Task: estimate the r2SCAN result for Sc6ZnIn (P4/mmm).
Answer: DOS near E_F (about ±0.4 eV) 1.320 states/eV per atom

Q: What does HSEsol give for the neutral Rh self-interstitial (Rh_i) in La4Rh3 (#220) (periodic cell with 28 atoms) (remark: doubtful: the average over energy may be far from the value at the Fermi level itself, and can even change the other way)?
A: The DOS near E_F (about ±0.4 eV) is 0.468 states/eV per atom.

Q: What does PBEsol give for a neutral Zn interstitial in SrAu10Zn2 (P-1) (26-atom cell)?
A: The DOS near E_F (about ±0.4 eV) is 0.295 states/eV per atom.

Task: estimate the AM05 result for Zr substituting for Cr in C11b Cr2Al (I4/mmm) (1 in 18).
Answer: DOS near E_F (about ±0.4 eV) 0.820 states/eV per atom

Q: What does PBEsol give for a Li atom occupying a Ni lattice site (Li_Ni) (next to 6 Fe, 2 Mn, 3 Ni and 1 Pt) in MnFe2PtNi2 (#6) (dopant: Li, 12.5%)?
A: The DOS near E_F (about ±0.4 eV) is 0.950 states/eV per atom, the spin polarization near the Fermi level is -16.24 %, the net spin magnetic moment per cell is 40.19 Bohr magnetons and the max. atomic spin moment m_s is 3.282 Bohr magnetons.

Q: What does PBEsol give for O substituting for N (next to 3 V and 3 W) in CrV2WN4 (P-6m2) (1 in 16)?
A: The DOS near E_F (about ±0.4 eV) is 0.542 states/eV per atom.

Task: estimate the r²SCAN+rVV10 result for F substituting for O (site 1 of 3) in Ca2Co3O8 (C2/m) (1 in 16).
Answer: DOS near E_F (about ±0.4 eV) 0.268 states/eV per atom, spin polarization near the Fermi level -89.62 %, net spin magnetic moment per cell 5 Bohr magnetons and max. atomic spin moment m_s 0.717 Bohr magnetons

Task: estimate the r2SCAN result for the neutral N interstitial (N_i) in MoCo8 (#139) (periodic cell with 27 atoms).
Answer: DOS near E_F (about ±0.4 eV) 1.027 states/eV per atom, spin polarization near the Fermi level -31.96 %, net spin magnetic moment per cell 39.25 Bohr magnetons and max. atomic spin moment m_s 1.838 Bohr magnetons

Q: What does HSE06 give for the neutral H interstitial (H_i) in LaCuGa (#157) (periodic cell with 27 atoms)?
A: The DOS near E_F (about ±0.4 eV) is 0.430 states/eV per atom.

Task: estimate the optB88-vdW result for a Ba atom occupying a Sr lattice site (Ba_Sr) (14-fold site) in Sr3Ag2 (#148) (dopant: Ba, 11.1%).
Answer: DOS near E_F (about ±0.4 eV) 0.752 states/eV per atom

Q: What does vdW-DF3-opt2 give for Ti2Pt9Zn (P4/mmm)?
A: The DOS near E_F (about ±0.4 eV) is 0.513 states/eV per atom.

Task: estimate the LDA result for Nb4IrRhAl6 (#164).
Answer: DOS near E_F (about ±0.4 eV) 0.562 states/eV per atom

Q: What does r²SCAN+SOC give for the neutral B interstitial (B_i) in La3W2N6 (#139) (periodic cell with 33 atoms)?
A: The DOS near E_F (about ±0.4 eV) is 0.252 states/eV per atom.

Q: What does LDA give for a Se atom occupying a Te lattice site (Se_Te) (site 3 of 3) in Sc5GeTe5 (#2) (sublattice concentration 1/15)?
A: The DOS near E_F (about ±0.4 eV) is 0.317 states/eV per atom.

Task: estimate the rev-vdW-DF2 result for an In atom occupying a Sn lattice site (In_Sn) (site 2 of 3) in ordered Sn0.5Ge0.5 (#2) (sublattice concentration 1/12).
Answer: DOS near E_F (about ±0.4 eV) 0.189 states/eV per atom

Q: What does HSEsol give for a neutral Ti-on-Pd antisite (Ti_Pd) (5-fold site) in Sr2TiPd3As4 (#115) (periodic cell with 40 atoms)?
A: The DOS near E_F (about ±0.4 eV) is 0.372 states/eV per atom.

Q: What does r²SCAN+SOC give for a Cd atom occupying a Ga lattice site (Cd_Ga) (12-fold site) in LaCu4Ga6 (#187) (sublattice concentration 1/18)?
A: The DOS near E_F (about ±0.4 eV) is 0.297 states/eV per atom.

Task: estimate the vdW-DF2 result for a Ga atom occupying a Zn lattice site (Ga_Zn) in Ti3Zn2O (#213) (sublattice concentration 1/8).
Answer: DOS near E_F (about ±0.4 eV) 0.841 states/eV per atom

Task: estimate the r²SCAN+rVV10 result for a neutral Ni vacancy (site 5 of 8) in FePtPd2Ni12 (Pmm2) (32-atom cell).
Answer: DOS near E_F (about ±0.4 eV) 1.119 states/eV per atom, spin polarization near the Fermi level -73.33 % and max. atomic spin moment m_s 3.244 Bohr magnetons

Q: What does LDA give for Li8NbO6 (#148)?
A: The DOS near E_F (about ±0.4 eV) is 0.418 states/eV per atom.

Task: estimate the LDA result for a neutral Rh-on-Nb antisite (Rh_Nb) (site 1 of 3) in Nb7Rh (#166) (periodic cell with 32 atoms).
Answer: DOS near E_F (about ±0.4 eV) 0.905 states/eV per atom

Q: What does PBEsol give for a neutral vacant Si site (Va_Si) in ordered Sn0.125Ge0.75Si0.125 (#160) (periodic cell with 32 atoms)?
A: The DOS near E_F (about ±0.4 eV) is 0.177 states/eV per atom.

Task: estimate the r2SCAN result for FePt3Ni2 (#65).
Answer: DOS near E_F (about ±0.4 eV) 0.814 states/eV per atom, spin polarization near the Fermi level -57.97 % and max. atomic spin moment m_s 3.426 Bohr magnetons

Q: What does r²SCAN+SOC give for Ir substituting for Ni in L12 Ni3Sn (Pm-3m) (8.33% Ir)?
A: The DOS near E_F (about ±0.4 eV) is 0.809 states/eV per atom.

Task: estimate the PBEsol result for Co substituting for Cu (next to 3 Au, 5 In and 6 Ni) in Ni5AuCu2In4 (P3m1) (1 in 6).
Answer: DOS near E_F (about ±0.4 eV) 0.598 states/eV per atom, spin polarization near the Fermi level -13.51 % and max. atomic spin moment m_s 1.344 Bohr magnetons

Q: What does rVV10 give for Sb6S2Se2Te5 (C2/m)?
A: The DOS near E_F (about ±0.4 eV) is 0.126 states/eV per atom.

Q: What does LDA give for a Pd atom occupying a Ni lattice site (Pd_Ni) (site 2 of 2) in Ni2CuAl4 (#12) (dopant: Pd, 12.5%)?
A: The DOS near E_F (about ±0.4 eV) is 0.300 states/eV per atom.

Task: estimate the MN12-L result for HfZrSbAs (#187).
Answer: DOS near E_F (about ±0.4 eV) 0.305 states/eV per atom

Q: What does PBEsol give for MgRuO4 (#13)?
A: The DOS near E_F (about ±0.4 eV) is 0.617 states/eV per atom, the isotropic shear modulus μ (Hill approximation) is 67.65 GPa, the Hill-averaged Young's modulus is 175.3 GPa, the Poisson's ratio ν_H in the Hill approximation is 0.295, the aggregate compressional wave velocity V_P is 6.875 km/s and the polycrystalline shear wave velocity is 3.705 km/s.

Task: estimate the rev-vdW-DF2 result for Co9Se8 (#139).
Answer: DOS near E_F (about ±0.4 eV) 0.538 states/eV per atom

Task: estimate the r²SCAN+SOC result for Nb substituting for Ta in TaWSi (Pnma) (1 in 8).
Answer: DOS near E_F (about ±0.4 eV) 0.560 states/eV per atom

Q: What does HSE06+D3(BJ) give for a Br atom occupying a S lattice site (Br_S) (site 1 of 8) in Hf2ZrNbS8 (#156) (sublattice concentration 1/32)?
A: The DOS near E_F (about ±0.4 eV) is 0.251 states/eV per atom.